We ran r²SCAN on tetragonal ordered YRh2Ga1.5Al0.5 [P-4m2, no. 115] and found that its Y 4d partial density of states at the Fermi level per eV per Y atom is 0.60, its Rh 4d partial density of states at the Fermi level per eV per Rh atom is 0.35, its Ga 4s partial density of states at the Fermi level per eV per Ga atom is 0.044, its Ga 4p partial density of states at the Fermi level per eV per Ga atom is 0.37 and its Al 3p partial density of states at the Fermi level per eV per Al atom is 0.42.
When monoclinic lithium lanthanum sulfide (LiLaS2) [P21/c, no. 14] is calculated with HSE, the calculated VBM–CBM gap is 2.80 eV.
We ran r2SCAN+rVV10 on monoclinic Ba2CdSbP [P21/m, no. 11] and found that its phosphorus electric field gradient (V_zz) is 5.16 ×10²¹ V/m² and its P-site field-gradient asymmetry parameter is 0.51.
We ran r2SCAN+rVV10 on monoclinic cesium cadmium neptunium sulfide (Cs2CdNp2S6) [C2/m, no. 12] and found that its electron band mass is 9.80 m_e.
We ran r2SCAN shifted to the HSE06 gap on monoclinic thorium neptunium nitride (Th2NpN5) [C2/c, no. 15] and found that its principal refractive index at 589 nm (40° from a) is 3.34, its n (E ∥ b, λ = 589 nm) is 3.34 and its refractive index (589 nm, 19° from c) is 3.41.
When tetragonal strontium tin antimonide (Sr3Sn4Sb) [I4/mcm, no. 140] is calculated with r²SCAN, the interband contribution to ε_2 at 0.5 eV is 22, the interband contribution to ε_2 at 0.75 eV is 12, the interband contribution to ε_2 at 1 eV is 19, the interband contribution to ε_2 at 1.25 eV is 28, the interband contribution to ε_2 at 1.5 eV is 26 and the interband contribution to ε_2 at 2 eV is 20.
We ran r2SCAN+U shifted to the HSE06 gap on TlSn2VF8 [P-1] and found that its refractive index in the long-wavelength limit is 1.79, its optical permittivity ε_opt is 3.21, its refractive index at 589 nm is 1.84, its long-wavelength birefringence is 0.109, its optical birefringence at 589 nm is 0.138 and its V_d is 24.
When orthorhombic BaVO2(SeO3)F [Pbca, no. 61] is calculated with r²SCAN, the O 2p orbital occupancy per atom is 4.8, the DOS-weighted average of E − E_VBM over occupied O 2p states is -2.11 eV, the F 2p orbital occupancy per atom is 5.7 and the DOS-weighted average of E − E_VBM over occupied F 2p states is -2.72 eV.
When rhombohedral Al3Sn(BO3)4 [R32, no. 155] is calculated with r2SCAN shifted to the HSE06 gap, the refractive index in the long-wavelength limit is 2.20, the optical permittivity ε_opt is 4.84, the refractive index at 589 nm is 1.64, the long-wavelength birefringence is 0.057, the optical birefringence at 589 nm is 0.140 and the direct absorption onset at α = 1 μm⁻¹ is 1.08 eV.
We ran r²SCAN on monoclinic scandium palladium antimonide (ScPd4Sb) [C2/m, no. 12] and found that its spectral reflectance R(λ) at 450 nm is 47 %, its spectral reflectance R(λ) at 550 nm is 46 %, its spectral reflectance R(λ) at 633 nm is 48 % and its spectral reflectance R(λ) at 650 nm is 48 %.
We ran r²SCAN on tetragonal LaY5Cu4 intermetallic [P4/mmm, no. 123] and found that its product of resistivity and electron mean free path along the least favourable axis is 35.0 ×10⁻¹⁶ Ω m².
When cubanite (CuFe2S3) [Pnma, no. 62] is calculated with r²SCAN, the avg. spin mag. moment per Fe (own + induced) is 3.84 μ_B.
When rhombohedral Sr2Mg16In intermetallic [R3m, no. 160] is calculated with r²SCAN, the indium electric field gradient (V_zz) is -4.46 ×10²¹ V/m², the In-site field-gradient asymmetry parameter is 0.00, the absolute value of eQV_zz/h at the indium nucleus is 83.2 MHz and the highest NQR transition frequency for In is 13.9 MHz.
When monoclinic tantalum iridium sulfide (Ta2IrS6) [C2/m, no. 12] is calculated with r2SCAN+rVV10, the spectral reflectance R(λ) at 450 nm is 31 %, the spectral reflectance R(λ) at 550 nm is 33 %, the spectral reflectance R(λ) at 633 nm is 31 % and the spectral reflectance R(λ) at 650 nm is 31 %.
We ran r2SCAN+rVV10 on monoclinic C10H14N4O2 [Cc, no. 9] and found that its C 2p orbital occupancy per atom is 2.7, its DOS-weighted average of E − E_VBM over occupied C 2p states is -5.22 eV, its H 1s orbital occupancy per atom is 0.6, its DOS-weighted average of E − E_VBM over occupied H 1s states is -5.89 eV, its O 2p orbital occupancy per atom is 4.7 and its DOS-weighted average of E − E_VBM over occupied O 2p states is -3.98 eV.
We ran r²SCAN on NaTl3Tc2O8 [C2/m] and found that its sodium electric field gradient (V_zz) is -0.62 ×10²¹ V/m², its Na-site field-gradient asymmetry parameter is 0.63, its absolute value of eQV_zz/h at the sodium nucleus is 1.56 MHz, its highest NQR transition frequency for Na is 0.832 MHz, its technetium electric field gradient (V_zz) is -7.81 ×10²¹ V/m² and its Tc-site field-gradient asymmetry parameter is 0.18.
We ran r²SCAN on tetragonal Nb2NiCu intermetallic [P4/mmm, no. 123] and found that its free-carrier plasma energy without interband screening is 6.68 eV, its minimum Drude plasma frequency over polarization directions is 5.43 eV, its lowest plasmon frequency is 15.89 eV, its plasmonic FOM (−Re ε/Im ε) at 633 nm is 0.72, its solar-weighted absorptance of an optically thick sample is 33 % and its T_vis of a 10 nm film is 30 %.
We ran r2SCAN shifted to the HSE06 gap on trigonal lithium thallium lead fluoride (LiTlPbF6) [P312, no. 149] and found that its direct absorption onset at α = 1 μm⁻¹ is 4.45 eV, its calculated blueshift of the absorption onset from the bandgap is 0.35 eV, its direct absorption onset at α = 10 μm⁻¹ is 4.58 eV, its linear absorption coefficient (direct transitions, 589 nm) is 0.00 per μm and its η_max of an ideal 0.5 μm thick solar cell (direct transitions only) is 0.0 %.
We ran r²SCAN on orthorhombic ordered Hf0.5Zr0.5In [Cmmm, no. 65] and found that its absolute value of eQV_zz/h at the zirconium nucleus is 22.3 MHz, its highest NQR transition frequency for Zr is 6.65 MHz, its indium electric field gradient (V_zz) is -14.4 ×10²¹ V/m², its In-site field-gradient asymmetry parameter is 0.01, its absolute value of eQV_zz/h at the indium nucleus is 270 MHz and its highest NQR transition frequency for In is 44.9 MHz.
We ran r2SCAN + SOC on NaMgCoH6 [F-43m] and found that its spin splitting of the valence band is 0.00 meV and its conduction-electron spin splitting is 0.00 meV.
We ran r2SCAN+rVV10 on trigonal ordered ZrTe1.5Se0.5 [P-3m1, no. 164] and found that its N(E_F) with SOC is 0.17 per eV per atom.
We ran r²SCAN on monoclinic La8Ir4In intermetallic [C2/m, no. 12] and found that its bulk modulus K is 47 GPa.
We ran r2SCAN+U on triclinic CaFeSi2O6 [P-1, no. 2] and found that its magnetization M is 0.40 μ_B/atom.
When PbBi2Nb2O9 [Cmc21] is calculated with r²SCAN, the electron mass parallel to the c-axis is 0.64 m_e and the effective electron mass in the b direction is 1.4 m_e.